Calculated properties

| Formula | Space group | Case | Functional | Remark | Result |
|---|---|---|---|---|---|
| BaAgCuSb2 | - | (100) film, about 7 Å thick (on the ordered crystal's own axes), with Co for the outermost Cu | HSE06 | - | calculated band gap 0.00 eV |
| Cu2MgSSiTe3 | Cm, #8 | - | HSE06 | - | calculated widest band gap in the vicinity of the Fermi level 1.785 eV; calculated HOMO-LUMO gap 1.785 eV |
| IrMg4PtSi2 | P-6m2, #187 | neutral Pt monovacancy, 32-site supercell | HSE06 | - | average DOS within approximately ±0.4 eV of the Fermi level 0.169 states/eV per atom |
| Cd2Hg3Zn3S8 | P-4 | Bi substituting for Cd (site 1 of 2), 1 in 4 | r²SCAN | - | unit cell dimension a 5.767 angstrom; c lattice constant 11.49 angstrom; ⟨dNN⟩ (dopant site, 4-fold coordination) 2.711 angstrom; ΔV/V (per-atom volumes) 2.865 % |
| In3Se | R-3m, #166 | (11-20) facet, 9.8 Å thick | LDA | - | average DOS within approximately ±0.2 eV of the Fermi level 0.427 states/eV per atom |
| MgCd3SeTe3 | P3m1 | - | PBEsol | - | E_form -0.52 eV per atom |
| BaCuO2 | P3_121, #152 | - | MACE-MPA-0 (machine-learned potential) | - | softest optical mode frequency at q = 0 (negative if unstable) 77.11 cm^-1 |
| ordered Sn0.5Ge0.5Te | Fdd2, #43 | (100) facet, 6.5 Å thick | r²SCAN | - | mean nearest-neighbour distance 2.787 angstrom; geometric slab thickness excluding atomic radii 4.176 angstrom; shortest interatomic contact 2.572 angstrom |
| ordered CdSe0.125Te0.875 | P3m1, #156 | P dopant on a Te site (site 1 of 7), substituted fraction x = 1/21 | HSE06 | - | calculated HOMO-LUMO gap 0.000 eV |
| SiTaTi | - | (100) slab, around 11 Å in thickness, indices relative to the ordered structure's axes, outermost Ti exchanged for Nb | HSE06 | - | calculated band gap 0.00 eV |
| InAs | P42/mnm | (001) surface, 4.3 Å film | HSE06 | - | mean nearest-neighbour distance 2.542 angstrom; geometric slab thickness excluding atomic radii 2.713 angstrom; shortest interatomic contact 2.542 angstrom |
| AgMo7 | P4/mmm, #123 | neutral Mo monovacancy (site 2 of 3), 32-atom simulation cell, Mo-rich chemical potentials | PBEsol | - | E_form 3.07 eV |
| Al3As5BGa | R3m, #160 | (11-20) facet, 3.9 Å thick | MS-PBEl | - | calculated band gap 1.82 eV |
| Al8Co3NiRu4 | I4/mmm, #139 | - | PBEsol | - | E_form -0.66 eV per atom |
| ZrTiV2N4 | R-3m | - | optB88-vdW | doubtful: it includes the strain energy of another functional's geometry | E_form -1.58 eV per atom |
| AlIn2N3 | P6_3mc, #186 | neutral Al monovacancy, 48-site supercell | SCAN+rVV10 | - | net spin magnetization integrated over the cell 3 μ_B; largest atomic spin magnetic moment 0.577 μ_B |